Simulation summary

InGa4P3NSb [Cm]; DFT (r2SCAN) (remark: doubtful: the cell and its end members may not have kept one structure); ΔH_mix relative to InGa4P4Sb (Imm2) and InGa4N4Sb (Imm2): 83.67 meV/atom